Computed values

| compound | functional | remark | CBM offset [eV] |
|---|---|---|---|
| cation-first GaInPAs/Ga3InAs4 interface with Ga3InAs4 under +0.75% strain | PBE | positive if it keeps its carrier in the second material | 0.211 |